Calculated properties

compound, space group, functional, result, measured
BaCaIN, "R-3m, #166", r²SCAN+rVV10, heat of formation -1.3 eV atom⁻¹, -
B2O4V, "C2/c, #15", r²SCAN+U, net magnetization 0.0 μB/atom, -
FeMn6N2Zn, "P4/mmm, #123", DFT-r2SCAN, ρ 6.52 g/cm^3; signed distance to the hull of all other phases (positive above) 8 meV/atom; energy of cohesion 3.83 eV atom⁻¹; electronic DOS g(E_F) 0.37 per eV per atom, -
CsLiCl2, P4/nmm, DFT-r2SCAN, bulk elastic modulus 20 GPa, -
Mg3O8V2, "Cmce, #64", DFT-HSE06, calculated band gap 5.0 eV, "optical gap 3.85 eV (fundamental absorption boundary, optical absorption)"
AlB2BiO6, "R-3, #148", DFT-r2SCAN, first-step weight loss due to O2 release 2.3 %, -
ferroelectric LiNbO3, "R3c, #161", G₀W₀@r²SCAN (with r²SCAN's spin-orbit coupling added), calculated G0W0+SOC direct band gap 5.52 eV; smallest vertical gap minus band gap by single-shot GW including spin-orbit effects 0.06 eV, -
SrMnO2, P2/c, DFT-r2SCAN, heat of formation -2.3 eV atom⁻¹, -